Simulation summary

digallium pentatelluride in #12 | r²SCAN+rVV10 | avg. Bader charge (Ga): 0.68 e | avg. Bader charge (Te): -0.27 e
Ti5C4O in Immm | r2SCAN meta-GGA | avg. Bader charge (Ti): 1.79 e | avg. Bader charge (C): -1.89 e | avg. Bader charge (O): -1.42 e
AcSBr in P21/c | r²SCAN+rVV10 | avg. Bader charge (Ac): 2.13 e | avg. Bader charge (S): -1.35 e | avg. Bader charge (Br): -0.77 e
Ti-Ni-Pt compound Ti6Ni5Pt in #2 | r2SCAN meta-GGA | avg. Bader charge (Ti): 1.32 e | avg. Bader charge (Ni): -1.20 e | avg. Bader charge (Pt): -1.90 e
Sc-Mg-Ir compound ScMgIr2 in #123 | r2SCAN meta-GGA | avg. Bader charge (Sc): 1.61 e | avg. Bader charge (Mg): 1.62 e | avg. Bader charge (Ir): -1.61 e
yttrium nickel iridium phosphide (Y2NiIr4P3) in #115 | r2SCAN meta-GGA | avg. Bader charge (Y): 1.81 e | avg. Bader charge (Ni): 0.08 e | avg. Bader charge (Ir): -0.75 e | avg. Bader charge (P): -0.23 e
Hf-In compound Hf3In in #221 | r2SCAN meta-GGA | avg. Bader charge (Hf): 0.43 e | avg. Bader charge (In): -1.28 e
strontium indium gallium sulfide (Sr2InGaS5) in #36 | r2SCAN meta-GGA | avg. Bader charge (Sr): 1.56 e | avg. Bader charge (In): 1.42 e | avg. Bader charge (Ga): 1.30 e | avg. Bader charge (S): -1.17 e